{"compound": "bond scission step Si(CH3)3(OC(CH3)(CHC(CH3)(O)))(ad) → Si(CH3)2(OC(CH3)(CHC(CH3)(O)))(ad) + CH3(ad) at the (111) face of Pt", "method": "rev-vdW-DF2", "stretched Si-C bond length in the TS geometry (bond breaking) [Å]": 2.09, "magnitude of the imaginary frequency at the transition state in the rigid-slab approximation [cm^-1]": 157, "net Bader charge of the adsorbate at the transition state [e]": 0.22, "ZPE correction to the forward barrier [eV]": -0.06}